First-principles data

r2SCAN predicts that Mn₆C₃Sb₂ (P4₂/m, No. 84) (face: (2 1 1)) has a share of the equilibrium shape on {211} of 0.0 %.